DFT results

When InGa₂Al₄PAs₆ (space group Cm, monoclinic) is calculated with PBE, the volume is 24 A^3/atom. When V_Ga⁰ in LiAg₂Ga (space group Fm3̄m, cubic) (32-atom cell) is calculated with PBEsol, the electronic density of states near the Fermi level (within about 0.4 eV) is 0.275 states/eV per atom. We ran PBEsol on Sc₃Al₂InN₆ (space group Cm, monoclinic) and found that its volume is 11 A^3/atom. When a (101̄0)-cut slab of WN (about 8 Å thick, with In for the outermost W) is calculated with PBE, the E_vac − EF is 3.7 eV.